Calculated properties

[HSE06 hybrid DFT] a-InGaZnO (In:Ga:Zn = 1:1:4) with one O atom replaced by N, O site originally coordinated by Ga (1.83 Å), Zn (1.98 Å) and In (2.05 Å) (remark: a learned potential made the glass; not checked against measurements, and a related check on crystals missed; one site in one model; includes a lasting rearrangement of the glass): (+1/−1) charge transition level above the VBM = 1.97 eV
[r2SCAN+rVV10] Ge(111) with a monolayer of H (one on each outermost Ge atom), etch step (*Ge)GeI3 + H(g) → *Ge• + GeHI3(g) (H• breaking the last Ge-Ge back bond), in-plane cell area of 1.25 nm² (remark: other bonds change too): change in zero-point energy from isolated reactants to isolated products = 0.19 eV
[rev-vdW-DF2] CCHCH2CHCCHCHC + O → CCHCHCHCCHCHC + OH reaction with all species adsorbed on Pt(111) (remark: this method missed its lab check): activation energy relative to the separately adsorbed reactants = 1.53 eV
[LAK on r2SCAN geometries] non-crystalline In-Zn oxide of metal composition In:Zn = 1:2, Zn atom (bonded to 4 O at 1.95 to 2.03 Å) (the lower in coupling of 2 such), melt-quench model no. 6, without defects (remark: such values missed their lab check; a learned potential made the glass; the sign means little, as η is near 1): QCC C_Q for Zn-67 = -15.0 MHz
[HSE06 hybrid DFT] tetragonal strontium titanium trioxide, nickel replacing titanium (Ni_Ti), charge -2, spin 1, about C4h symmetry, nucleus: Ni with 6 O at 2.04 Å, part of the defect and with the most spin (remark: transition-metal guests' couplings missed their lab check; much of the isotropic part may be the PAW potential's error; some of the distortion may be the host's own; the orbital term is left out, and may be large): ⁶¹Ni A-tensor principal value (smallest in magnitude) = 72.9 MHz, ⁶¹Ni A-tensor principal value (middle by magnitude) = 73.0 MHz, ⁶¹Ni principal hyperfine coupling constant (largest in magnitude) = 73.0 MHz, core-polarization contribution to the ⁶¹Ni isotropic hyperfine coupling constant = 86.5 MHz
[one-shot HSE06 on r2SCAN+rVV10 orbitals and geometries] vacuum-separated ZrO2 (101) slab containing 6 cation planes and constructed from the tetragonal structure (space group P42/nmc), indexed on a 3.6 × 3.6 × 5.2 Å cell, bare, doped with 1 N for O and 1 F for O per 45 Å² cell, dopants in the outermost cation layer (remark: not checked against measurements; the k-mesh can miss a band edge): ionisation potential of the dopant-side surface = 7.47 eV, ionization potential on the side away from the dopants = 7.72 eV, E_vac − E_CBM at the surface near the dopants = 2.20 eV, electron affinity Eea of the film face away from the dopants = 2.45 eV, computed energy band gap (counting any surface states) = 5.27 eV
[r2SCAN+rVV10] W(110) with a terrace Br coverage of 0.9 nm⁻², etch step *WBr4 + *Br → WBr5(g) (the W is an adatom, and takes Br from the terrace), cell area 1.13 nm² (remark: the open-shell product is less sure): zero-point energy correction to the reaction energy, products separated = -0.02 eV
[LAK on r2SCAN geometries] amorphous In-Ga-Zn oxide (In:Ga:Zn = 1:2:1), Ga atom (bonded to 4 O; 3.48 Å from the defect) at an O vacancy (charge 0; the missing O was bonded to 1 In and 2 Ga; nearest metals Ga at 1.4 Å, Ga at 1.5 Å, In at 3.3 Å, In at 3.4 Å and Ga at 3.5 Å) (remark: such values missed their lab check; a learned potential made the glass; includes a lasting rearrangement of the glass): ⁷¹Ga C_Q = -14.5 MHz
[DD-RSH-CAM] GaAl7N8 [Cm], Pb on Ga's site, an ordered alloy (remark: a charge may not be stable; this method missed its lab check on levels): emission linewidth at 300 K for hole capture by the 0 charge state = 0.64 eV
[ωB97X-D3(BJ)] gas-phase ligand-exchange reaction ReCl5 + SiH2I2 → ReCl4I + SiH2ClI: length of the reacting Re–Cl bond in the first reactant = 2.29 angstrom, Mayer's bond order for the reacting rhenium-chlorine bond in the first-listed reactant = 1.04, Hirshfeld atomic charge on rhenium in reactant 1 = 0.46 e, length of the silicon–iodine bond that reacts in the second reactant = 2.41 angstrom, Mayer bond index for the Si-I bond that reacts in the second reactant = 1.18, charge on the silicon centre in the second reactant by Hirshfeld partitioning = 0.24 e
[optB88-vdW//rev-vdW-DF2] the reaction RuCl4* + H* → RuCl3* + HCl* on Ru(0001) precovered with 11.8 H per nm², 1.02 nm² cell (remark: the same calculation in rev-vdW-DF2 missed its lab check on clean surfaces' barriers; the barrier may be too high, as the path starts above the reactants' lowest state; the barrier may be too low, as DFT didn't follow the whole path; DFT didn't follow the whole path): activation energy relative to the separately adsorbed reactants = 2.32 eV
[transition-state theory on rev-vdW-DF2//r2SCAN+rVV10] α-AlF3(11-20) surface, ligand transfer F* + SiHCl(CH3)2 → Cl* + SiHF(CH3)2, which hands Cl to a top Al atom (originally bonded to 5 F), cell area 1.39 nm² (remark: r2SCAN+rVV10 missed its lab check on barriers; a lower path may exist; the products lie above the transition state): lg(r/s⁻¹) per free surface site at 150 °C, starting from the gas at a pressure of 1 Torr = 0.4, lg(r/s⁻¹) per free surface site at 250 °C, starting from the gas at a pressure of 1 Torr = 0.3, lg(r/s⁻¹) per free surface site at 350 °C, starting from the gas at a pressure of 1 Torr = 0.3, common logarithm of the elementary-step rate constant in s⁻¹ at 150 °C, referenced to the adsorbed state = 3.4, common logarithm of the elementary-step rate constant in s⁻¹ at 250 °C, referenced to the adsorbed state = 5.1, common logarithm of the elementary-step rate constant in s⁻¹ at 350 °C, referenced to the adsorbed state = 6.3
[TASK] interstitial O near the interfaces of the Hf0.5Zr0.5O2/SiO2 stack on Si(001), 1.5 Å into the amorphous SiO2 from interface 2, the first interface of SiO2 with Hf0.5Zr0.5O2, bonded to 1 O + 1 Si at charge 0, bonded to 2 Si at charge -2 (remark: one site in one model; shallow levels aren't counted): stable charge state throughout the Si band gap = -2 e
[CCSD(T)//ωB97X-D3(BJ)] gas-phase formation of Ir(OH)4F2 and HF from Ir(OH)3F3 and H2O by protonolysis (remark: the same calculation in ωB97M-V missed its lab check on activation energies; strong spin-orbit coupling is left out; its basis overbinds saddles with such heavy atoms, so the barrier is probably too low): ΔH‡(298 K) from separated reactants on the quartet surface = 156.1 kJ mol⁻¹
[HSE06 hybrid DFT] bixbyite In2O3 [Ia-3], Mo on In's site next to Si on In's site, charge +2, spin 1, on the In site with 6 O at a mean 2.19 Å and the In site with 6 O at a mean 2.19 Å, about C1 symmetry, nucleus: In with 6 O at 2.15 to 2.37 Å, 3.3 Å from the atom with the most spin (remark: the isotropic part lacks core polarization): ¹¹⁵In HFC tensor principal value closest to zero = 154 MHz, principal ¹¹⁵In hyperfine coupling constant of intermediate magnitude = 154 MHz, largest-magnitude principal value of the ¹¹⁵In hyperfine tensor = 159 MHz
[LAK on r2SCAN geometries] a-InGaZnO (In:Ga:Zn = 5:1:3), In atom (bonded to 5 O; 2.68 Å from the defect) at interstitial H (charge -1; as H on metal; nearest metals Zn at 1.7 Å, In at 1.9 Å, In at 2.7 Å, In at 3.3 Å and Ga at 3.3 Å) (remark: such values missed their lab check, which had only other elements; a learned potential made the glass; usually not the lowest form at this charge): quadrupole coupling constant C_Q of ¹¹⁵In = 265 MHz
[DD-RSH-CAM] cristobalite-like germanium(IV) selenide [I-42d], iridium replacing germanium (Ir_Ge) (remark: the carriers may be the host's own; a further charge may be stable): minimum stable charge q_min = -3 e
[HISS] intact In–O bond close to the Al2O3/In0.5Ga0.5As(001) interface with cation termination, 0.5 Å into the amorphous Al2O3 from interface 1, the upper cation-terminated (001) face of In0.5Ga0.5As against Al2O3, total charge 0, reaction: among the atoms of In-O + HF, a step that breaks In-O and F-H and forms O-H (remark: one path at one site in one model; not checked against measurements): reaction energy, ΔE = -1.18 eV
[HSE06+D3(BJ)] O vacancy near the a-Al2O3/monolayer-MoS2 interface, 4.8 Å deep in the a-Al2O3 layer measured from interface 2, bonded to 3 Al (remark: one site in one model; one charge is only metastable; this method missed its lab check; includes rebonding): vertical level for charge 0 → +1 above the VBM of monolayer MoS2 = 1.28 eV, reorganization energy in the final charge state, q = 0 → +1 = 1.82 eV, ΔQ (+1/0) = 4.5 amu^½ Å
[RPBE on r2SCAN+rVV10 geometries] Y/h-BN free-standing monolayer with a pentagon-heptagon grain boundary, tilt angle 21.8°, homoelemental N-N bonds (one Y atom) (remark: the same calculation in r2SCAN+rVV10 missed its lab check): E_ads at the most favorable site, referenced to the isolated atom, positive for binding = 3.40 eV, energy at the most stable site relative to an adatom on the pristine sheet = -3.45 eV
[DD-PBE0 on HSE06 geometries] c-boron nitride, chromium replacing boron (Cr_B), charge -1, spin 2, about Cs symmetry, nucleus: Cr with 4 N at 1.84 to 1.87 Å, part of the defect and with the most spin (remark: not checked against measurements): eQV_zz/h at the ⁵³Cr nucleus = -54.8 MHz
[HSE06 on r2SCAN geometries] a-InGaZnO (In:Ga:Zn = 3:1:2), Ga atom (neighbours O at 1.85, 1.86 and 1.88 Å; nearest metal Ga at 3.09 Å; 1.72 Å from the defect) with the most spin in its sphere at an O vacancy with one H 2.2 Å away (charge 0; as H on metal; the missing O was bonded to 2 In and 1 Ga; the metals nearest to the vacant site are Ga at 1.7 Å, In at 2.0 Å, In at 2.4 Å, Ga at 3.4 Å and Zn at 3.5 Å) (remark: a learned potential made the glass; this form is never the stable one in HSE06): s-orbital spin population in the atom's PAW sphere = 0.119 electrons, p spin population ρp inside the atom's PAW sphere = 0.112 electrons, spin-up minus spin-down d occupation in the atom's PAW sphere = 0.006 electrons
[HSE06 + transition-state theory with a kT/h prefactor] dangling bond on Si back-bonded to one Ge, one O and one Si near the interface between SiO2 and Si0.5Ge0.5(001) strained to the Si lattice, 0.7 Å into the Si0.5Ge0.5 from interface 2, total charge -1, reaction: Si-H → H in one of that atom's back bonds (remark: one path at one site in one model; a carrier stays in the bands, so the reacting atoms have another charge; this method missed its lab check): log10 of the forward rate constant (s⁻¹) from the ZPE-corrected barrier at 125 °C = -10.7, log10 of the forward rate constant (s⁻¹) from the ZPE-corrected barrier at 400 °C = -0.8
[r2SCAN+rVV10] F/a-SiO2 at 4.1 F atoms nm⁻², surface O atom (bonded to 2 Si, and to Hf of the adsorbate; 0.5 Å below the adsorbate-free surface's top heavy atom) beside intact adsorbed Hf(OMe)4, surface coverage 0.69 nm⁻² (remark: one small patch, and a learned potential made the glass; the surface is metastable, as it has a lower form; at best metastable, as a reacted form is lower): shortest O–Si bond length = 1.61 angstrom, maximum O–Si bond length = 1.82 angstrom, interatomic distance of the O-Hf bond (substrate to adsorbate) = 2.17 angstrom